Computed values

compound; symmetry; system; theory; remark; result
gas-phase abstraction by F from Rh(N,N'-dimethylacetamidinate)(CO)₂, giving Rh(CH₃NC(CH₃)NCH₂)(CO)₂ + HF; -; Me-amd: N,N'-dimethylacetamidinate; PBE0-D3(BJ)//ωB97X-D3(BJ); "the same calculation in ωB97M-V missed its lab check on activation energies; a lower saddle may exist"; enthalpic barrier at 298 K from infinitely separated reactants along the doublet reaction path -130.0 kJ mol⁻¹
aqueous Ta-O scission with F⁻ as the etching species (TaO(OH)₂-OTaO(OH)₂ cluster for Ta₂O₅); -; pathway with the entering group first bound to the metal, at 1 M etchant with 6 more explicit waters; ωB97M-V/C-PCM//B3LYP-D4; "this method missed its lab check; the metal has fewer neighbors than in many solids, so may react far more easily than its film; the metal may hold too few waters; ωB97M-V's barriers on metals are below measured ones; forms with a further bridge, which can be much lower, were left out"; "maximum Gibbs energy rise from the reactants or any minimum to a later transition state at 25 °C 67.3 kJ mol⁻¹; base-10 logarithm of the per-bond Eyring rate in s⁻¹ at 25 °C and an etchant concentration of 1 mol L⁻¹ 1.0"
Si₀.₅Ge₀.₅(100)-(2×1):H (one H per dimer atom); -; etch step (*GeH)(*Si)2SiH + H(g) → (*GeH)(*Si)SiH2 + *Si• (H• breaking the Si-Si back bond), at a site with one Si that starts bonded to H at 1.49, Si at 2.35, Si at 2.36 and Ge at 2.46 Å, whose 2.36 Å bond breaks, 1.22 nm² cell; r2SCAN+rVV10; one random arrangement of the alloy; shift in the cell's outward dipole moment in the adsorbed-product state, referenced to the surface before the step -0.03 e Å
monoclinic HfO2; P21/c; Mg on Hf's site next to Ti on Hf's site, charge -1, spin 1/2, about C1 symmetry, nucleus: Ti with 7 O at 1.78 to 2.40 Å, part of the defect, 4.2 Å from the atom with the most spin; HSE; "transition-metal guests' couplings missed their lab check; this charge is never the stable one"; "⁴⁷Ti Fermi contact term a_iso -0.04 MHz; dipolar hyperfine constant T for ⁴⁷Ti (A∥ = a_iso + 2T) -0.05 MHz"
cyclic adsorbate cyclo[CH₂CH₂CH₂CH₂CH₂] on an Ir(100) slab; -; -; rev-vdW-DF2; -; "vibrational zero-point energy change accompanying adsorption -0.1 eV; q_Bader(ads) 0.09 e; adsorption-induced work function change at a coverage of one adsorbate per 1.19 nm² -0.74 eV; wavenumber of the stiffest harmonic adsorbate mode 3003 1/cm"
β-gallium oxide; C2/m, #12; Rh substitutional on Ga, charge +1, spin 1/2, on the Ga site with 6 O at a mean 2.00 Å, about Cs symmetry, nucleus: Rh with 6 O at 1.93 to 2.03 Å, part of the defect and with the most spin; DD-PBE0 on HSE06 geometries; -; N↑ − N↓ in the atom's Voronoi cell 0.712 electrons
amorphous In-Ga oxide (In:Ga = 2:1); -; "O atom (neighbours In at 2.09 Å (which has 5 O), In at 2.12 Å (5 O), Ga at 2.16 Å (5 O), In at 2.21 Å (5 O); 2.86 Å from the defect) at interstitial H (charge -1; as H on metal; nearest metals In at 2.0 Å, In at 2.0 Å, Ga at 3.0 Å, Ga at 3.2 Å and In at 3.5 Å)"; HSE06 on r2SCAN geometries; "such values missed their lab check; a learned potential made the glass; usually not the lowest form at this charge; includes a lasting rearrangement of the glass"; "¹⁷O C_Q 2.16 MHz; asymmetry parameter of the nuclear quadrupole interaction 0.18"
tantalum nitride (TaN); Fm3̄m, #225; -; PBEsol on rescaled r2SCAN geometries; -; bulk density of states at the Fermi energy 0.391 states/(eV atom)
GeS₂ in non-crystalline form; -; reaction S-S + H2O → S-OH + H-S of one molecule with one S-S bond, at one 2.02 Å bond picked as typical, with the attacked S bonded to 1 S and 1 Ge, and the leaving S to 1 S and 1 Ge at an angle of 105° to the bond, in the product; r2SCAN+rVV10; a learned potential made the glass; "Bader charge on the attacked S atom 0.24 e; Bader charge of the leaving sulfur -0.30 e; QTAIM charge of the molecule's O atom -1.15 e; transferred-H Bader charge 0.00 e"
(111) face of silicon with one hydrogen atom chemisorbed on each outermost atom; -; "band of the scissor of CH2 bonded to C and N (mixed with the antisymmetric deformation of CH3 bonded to C; 2 modes per cell) at the reacting site after the step Si-H* + Hf(NEtMe)4 → Si-Hf(NEtMe)3* + HNEtMe, cell covering 1.2 square nanometres"; GGA-PBEsol; "not checked against measurements; the product may have lower forms"; IR intensity per cell with the field normal to the surface 0.5 km/mol
fluorine interstitial in the subsurface region of NiAl(100) (Al-terminated); -; F: 1.5 at./nm², strongest-binding site ≤ 2.15 Å deep; r2SCAN+rVV10 on rescaled rev-vdW-DF2 geometries; the same calculation in rev-vdW-DF2 missed its lab check on pure metals; energy relative to the adsorbed state F* 4.41 eV
NbBr₅(ads) → NbBr₄(ads) + Br(ads) on NbSi₂(101̄2) (Si termination, Si precoverage 13.7 nm⁻²); -; 1.53 nm² of surface per periodic cell; rev-vdW-DF2; "this method missed its lab check on clean surfaces' barriers; the layer has a lower arrangement that the search missed; the barrier may be too high, as the path starts above the reactants' lowest state; the surface itself rearranges; the clean surface was searched harder than the layer"; change in apparent activation energy relative to the clean surface, both measured from the gas phase 1.43 eV